r2SCAN meta-GGA run on BaMg2 (Fd-3m) finished: volume-specific absorption cross-section σ_abs/V of a small sphere in H₂O (400–700 nm) = 30 μm²/μm³, volume-specific absorption cross-section σ_abs/V of a small sphere in H₂O (700–1350 nm) = 5.2 μm²/μm³
r2SCAN+rVV10 run on Fr5KBr6 (C2/m) finished: nearest-neighbour K–Br distance = 3.38 angstrom, nearest-neighbour Fr–Br distance = 3.62 angstrom
r2SCAN+rVV10 shifted to the HSE06 gap run on Ag2 P1 Rb1 Se4 (I222, #23) finished: n∞ = 2.50, electronic contribution to the dielectric constant = 6.24, refractive index n (λ = 589 nm) = 2.72, Δn (long-wavelength limit) = 0.171, optical birefringence at 589 nm = 0.210, energy at which direct absorption first reaches 1 per micrometre = 2.49 eV
r2SCAN+rVV10 run on C17H12MnNO4 (P-1) finished: mean atoms-in-molecules (AIM) basin volume for N = 11.7 Å^3, mean atoms-in-molecules (AIM) basin volume for H = 6.7 Å^3, mean atoms-in-molecules (AIM) basin volume for Mn = 8.0 Å^3, mean atoms-in-molecules (AIM) basin volume for C = 10.5 Å^3, mean atoms-in-molecules (AIM) basin volume for O = 17.7 Å^3